DFT results

ScUS<sub>3</sub> (space group Cmcm) / r²SCAN+rVV10 / net magnetic moment μ: 0.00 μ_B/atom
VMoRe<sub>2</sub> (space group Fm-3m), NSP calculation / DFT (r2SCAN) / bulk modulus B<sub>0</sub>: 315 GPa
dyscrasite (Ag<sub>3</sub>Sb) (space group Pmm2) / DFT (r2SCAN) / mass per unit volume: 9.38 g/cm^3 / decomposition energy (negative if stable): 115 meV per atom / cohesive energy: 2.67 eV atom⁻¹ / density of states at the Fermi level: 0.28 per eV per atom; vs measured: density = 9.72 g/cm³ (dyscrasite, calculated from X-ray cell)
ThTl2F6 (space group P-62m, no. 189) / optB86b-vdW / volume: 17.5 Å³ per atom
TiNiH (space group Pmma) / DFT (r2SCAN) / net magnetic moment μ: 0.30 μ_B/atom
Na<sub>2</sub>CrSiSe<sub>4</sub> (space group Pc) / DFT-PBE / formation energy from the elements: -0.63 eV atom⁻¹
K<sub>4</sub>YAc<sub>6</sub>Cl<sub>25</sub> (space group Pm) / HSEsol / formation energy from the elements: -2.58 eV atom⁻¹
B2 TiCo, wavelength: 633, thickness: 10 / DFT (r2SCAN) / CIE 1976 colour parameter b*: -6 / CIELAB chroma: 6 / fraction of incident solar radiation absorbed by a flat surface: 49 % / daylight transmittance at a film thickness of 10 nm: 21 % / bandwidth of hyperbolic dispersion: 0.00 eV / reflectivity difference ΔR between polarisations at λ = 633 nm: 0 points